DFT results

r2SCAN predicts that TiMoVN3 [Imm2] (at 9 GPa) has a longest distance from Ti to its first shell of neighbours of 2.094 Å and a change in volume of -2.668 %.

PBE predicts that Ti8BiO7 [Cmmm] (-1.2% biaxial strain in the (001) plane) has a longest distance from Ti to its first shell of neighbours of 2.088 Å and a strain normal to the (001) plane of 0.800 %.

PBE predicts that Ge2 Hf1 Si2 Ti1 [F222] (+1.6% biaxial strain parallel to (010)) has a longest distance from Ti to its first shell of neighbours of 2.917 Å and a strain normal to the (010) plane of -0.429 %.

PBE predicts that Si4 Ti1 W1 [Amm2] (+1.6% biaxial strain parallel to (001)) has a longest distance from Ti to its first shell of neighbours of 2.710 Å and a strain normal to the (001) plane of -1.126 %.

PBE predicts that O4 Si1 Ti1 [P2] (+1.2% biaxial strain parallel to (001)) has a longest distance from Ti to its first shell of neighbours of 1.832 Å and a strain normal to the (001) plane of -0.678 %.

PBE predicts that Ti3Nb [Imm2] has a longest distance from Ti to its first shell of neighbours of 3.041 Å.

PBEsol gives O6 Si2 Ti1 [C222] (-1.5% biaxial strain parallel to (001)) a longest distance from Ti to its first shell of neighbours of 1.797 Å and a strain normal to the (001) plane of 1.882 %.

PBEsol predicts that Si1 Ti1 [Cmmm] (-3% biaxial strain parallel to (001)) has a longest distance from Ti to its first shell of neighbours of 2.785 Å and a strain normal to the (001) plane of 2.574 %.

PBEsol predicts that Ti2SiO6 [C2] (-2% uniaxial strain along [001]) has a longest distance from Ti to its first shell of neighbours of 1.816 Å.

PBEsol gives ordered Zr0.2Ti0.8N [C2/m] (uniaxial strain ε = -2% along [010]) a longest distance from Ti to its first shell of neighbours of 2.211 Å and a mean transverse strain of 0.501 %.

r2SCAN gives Ti3Mo5N8 [Pmm2] (+3% uniaxial strain along [001]) a longest distance from Ti to its first shell of neighbours of 2.228 Å and a mean transverse strain of -0.636 %.

r2SCAN predicts that S4 Se4 Sn3 Ti1 [Cm] (uniaxial strain ε = +1.5% along [100]) has a longest distance from Ti to its first shell of neighbours of 2.687 Å and a mean transverse strain of -0.382 %.